* B3 beryllium telluride: DFT (r2SCAN) bulk modulus 59 GPa [experimental value: bulk modulus = 66.8 GPa]